Calculated properties

HfTaNbC3 (P3m1, trigonal) / DFT-PBE / density of states within about 0.4 eV of the Fermi level: 0.294 states/eV per atom
TiNbRu4Al2 (R-3m) / DFT (LDA) (remark: doubtful) / density of states within about 0.4 eV of the Fermi level: 0.447 states/eV per atom
TaNb2W4Al (P4/mmm, tetragonal) / DFT-r2SCAN / density of states within about 0.4 eV of the Fermi level: 0.792 states/eV per atom
Ta2NbC3 (C2/m, monoclinic) / DFT-PBEsol / density of states within about 0.4 eV of the Fermi level: 0.329 states/eV per atom
TaWSSe3 (P3m1, trigonal), neutral Ta monovacancy, 24-atom simulation cell / optB88-vdW / density of states within about 0.4 eV of the Fermi level: 0.245 states/eV per atom
RuNiAl2 (Fm-3m, cubic), neutral Ru monovacancy, 32-atom simulation cell / r2SCAN+rVV10 / density of states within about 0.4 eV of the Fermi level: 0.291 states/eV per atom
Zr4Co7Ge6 (Im-3m, cubic), Ta at the Zr position, on 1 of 8 sublattice sites / revPBE / density of states within about 0.4 eV of the Fermi level: 0.577 states/eV per atom
ordered Ta0.5Nb0.5P (Cm, monoclinic) / DFT-r2SCAN / density of states within about 0.4 eV of the Fermi level: 0.188 states/eV per atom
Cu3Sn (P63/mmc, hexagonal), Fe at the Cu position, on 1 of 18 sublattice sites / DFT-r2SCAN / density of states within about 0.4 eV of the Fermi level: 0.286 states/eV per atom / spin polarisation near the Fermi level: -13.10 % / net spin moment of the cell: 2.949 μB / largest spin moment on one atom: 2.744 μB
BC8 germanium / DFT-PBE / density of states within about 0.4 eV of the Fermi level: 0.215 states/eV per atom
ordered InAs0.5Sb0.5 (P4mm, tetragonal), Ge at the As position (site 1 of 4), on 1 of 8 sublattice sites / DFT-PBE / density of states within about 0.4 eV of the Fermi level: 0.408 states/eV per atom
ordered W0.375Mo0.625N (Pm, monoclinic), neutral Mo monovacancy (site 4 of 5), 32-atom simulation cell / r2SCAN+rVV10 / density of states within about 0.4 eV of the Fermi level: 0.336 states/eV per atom